Calculated properties

GGA-PBEsol run on layered perovskite Rb2MgF4, Au_Mg, site fraction 1/5 finished: lattice constant a = 4.175 angstrom, cell length c = 13.56 angstrom, average bond length at the dopant site (6 nearest neighbors) = 2.244 angstrom, ΔV/V (per-atom volumes) = 4.743 %
GGA-PBEsol run on orthorhombic yttrium aluminum nitride YAl2N3 in Cmc2_1 finished: lattice constant a = 10.13 angstrom, unit-cell parameter b = 5.755 angstrom, cell length c = 5.104 angstrom, crystal density = 4.126 g/cm³, average nearest-neighbor distance = 1.950 angstrom, smallest interatomic separation = 1.879 angstrom
GGA-PBEsol run on hexagonal magnesium indium titanium nitride MgIn2TiN4 in P-6m2 finished: lattice constant a = 3.521 angstrom, cell length c = 9.824 angstrom
r²SCAN run on A15 Mo3Os finished: lattice constant a = 4.974 angstrom; vs experiment: a = 4.969 Å (A15)
PBE+D3(BJ) run on orthorhombic molybdenum rhenium tin sulfide MoReSn2S8 in Pmm2, Zr_Sn (site 2 of 2), site fraction 1/4 finished: lattice constant a = 3.267 angstrom, unit-cell parameter b = 11.88 angstrom, cell length c = 6.111 angstrom, average bond length at the dopant site (6 nearest neighbors) = 2.579 angstrom, ΔV/V (per-atom volumes) = -1.889 %
PBE+D3(BJ) run on trigonal Mo2S3Se in P3m1, P_S (site 1 of 3), x_P = 8.33% finished: lattice constant a = 3.192 angstrom, cell length c = 11.99 angstrom, average bond length at the dopant site (3 nearest neighbors) = 2.416 angstrom, ΔV/V (per-atom volumes) = -1.181 %
r²SCAN run on W2Si3Ge in Amm2 finished: lattice constant a = 4.585 angstrom, unit-cell parameter b = 4.585 angstrom, cell length c = 7.896 angstrom
GGA-PBE run on orthorhombic Ba-Zn compound BaZn2 in Imma finished: lattice constant a = 4.529 angstrom, unit-cell parameter b = 7.766 angstrom, cell length c = 9.807 angstrom
r²SCAN run on Pt2Pd2GeSi3 in Pm, Ga substituting for Si (site 2 of 3), 16.7% Ga finished: lattice constant a = 5.648 angstrom, unit-cell parameter b = 3.554 angstrom, cell length c = 6.118 angstrom, average bond length at the dopant site (8 nearest neighbors) = 2.667 angstrom, ΔV/V (per-atom volumes) = 0.439 %
GGA-PBEsol run on HfSTe, sheet finished: lattice constant a = 3.728 angstrom, average nearest-neighbor distance = 2.635 angstrom, thickness between the outermost atoms = 3.206 angstrom, average distance between Te and its 3 nearest neighbours = 2.875 angstrom
GGA-PBE run on monoclinic TeSe in C2 finished: lattice constant a = 13.44 angstrom, unit-cell parameter b = 4.391 angstrom, cell length c = 7.778 angstrom, crystal density = 5.470 g/cm³, average nearest-neighbor distance = 2.639 angstrom, conventional unit-cell parameter β = 124.9 deg
rev-vdW-DF2 run on trigonal WMoS2Te2 in P3m1 finished: lattice constant a = 3.348 angstrom, cell length c = 13.28 angstrom
GGA-PBEsol run on tetragonal tantalum carbide TaC in I4/mmm finished: lattice constant a = 3.141 angstrom, cell length c = 4.446 angstrom, crystal density = 14.61 g/cm³, average nearest-neighbor distance = 2.221 angstrom, average distance between Ta and its 6 nearest neighbours = 2.222 angstrom; vs experiment: TaC (fcc, Fm-3m): density = 14.5 g/cm³
r²SCAN+D3(BJ) run on trigonal InGa3Te2Se2 in P3m1, Sn_In, x_Sn = 25% finished: lattice constant a = 3.998 angstrom, cell length c = 16.65 angstrom, average bond length at the dopant site (4 nearest neighbors) = 2.713 angstrom, ΔV/V (per-atom volumes) = 0.582 %
GGA-PBE run on orthorhombic hafnium zirconium molybdenum oxide Hf2ZrMoO8 in Amm2 finished: lattice constant a = 3.570 angstrom, unit-cell parameter b = 7.165 angstrom, cell length c = 10.28 angstrom
GGA-PBE run on MgZnSn4O10 in Amm2, Sb substituting for Sn (site 1 of 2), 1 in 12 finished: lattice constant a = 10.41 angstrom, unit-cell parameter b = 4.001 angstrom, cell length c = 10.50 angstrom, average bond length at the dopant site (6 nearest neighbors) = 2.059 angstrom, ΔV/V (per-atom volumes) = 0.845 %